DFT results

Crystal	Case	Functional	Remark	Ligand uptake energy (negative = exothermic) [eV]
six-coordinate site of α-AlF3(01-12)	reaction AlBr* + F* + HBr(g) → AlBr2* + HF(g) at a top Al atom (originally bonded to 6 F), simulation cell with a 1.92 nm² cross-section parallel to the surface	ωB97M-V//r2SCAN+rVV10	not checked against measurements; a state may be metastable	0.86
ZrF4 in amorphous form	reaction ZrH3* + F* + SiH4(g) → ZrH4* + SiH3F(g) at a top Zr atom (originally bonded to 6 F), simulation cell with a 1.39 nm² cross-section parallel to the surface	ωB97M-V//r2SCAN+rVV10	not checked against measurements; one site of one small amorphous model	0.95
GaF3(01-12) with one added GaF3 unit	reaction Ga(OCH3)2* + F* + CH3OH(g) → Ga(OCH3)3* + HF(g) at the added Ga atom (originally bonded to 6 F), 2.01 nm² cell	HSE06-D3(BJ)//r2SCAN+rVV10	not checked against measurements	-0.13
unmodified (-111) face of monoclinic-phase ZrO2	reaction Zr(tfac)3* + Htfac(g) → Zr(tfac)4* + H* (on O) (tfac = trifluoroacetylacetonate) at a top Zr atom (originally bonded to 6 O), simulation cell with a 1.33 nm² cross-section parallel to the surface	HSE06-D3(BJ)//r2SCAN+rVV10	not checked against measurements; a state may be metastable; crowded by its periodic images	-1.57
InF3(01-12)	reaction In(CH3CN)* + CH3CN(g) → In(CH3CN)2* at a top In atom (originally bonded to 6 F), 1.17 nm² cell	ωB97M-V//r2SCAN+rVV10	not checked against measurements; a state may be metastable	0.00
MnCl2 surface with (10-14) orientation	reaction Mn(NMe2)* + Cl* + HNMe2(g) → Mn(NMe2)2* + HCl(g) at a top Mn atom (originally bonded to 5 Cl), simulation cell with a 1.58 nm² cross-section parallel to the surface	HSE06-D3(BJ)//r2SCAN+rVV10	not checked against measurements	1.24
fluorinated MgO(111), with 13.1 F per nm²	reaction Mg(CH3)* + F* + Al(CH3)3(g) → Mg(CH3)2* + AlF(CH3)2(g) at a top Mg atom (originally bonded to 3 O and 3 F), simulation cell with a 1.22 nm² cross-section parallel to the surface	ωB97M-V//r2SCAN+rVV10	not checked against measurements	1.09
HfF4(-111)	reaction Hf(CH3)2* + F* + Al(CH3)3(g) → Hf(CH3)3* + AlF(CH3)2(g) at a top Hf atom (originally bonded to 6 F), 1.78 nm² cell	HSE06-D3(BJ)//r2SCAN+rVV10	not checked against measurements	0.92